LiCuNpO₄ (Imma) / r2SCAN+U / ΔHf -2.25 eV atom⁻¹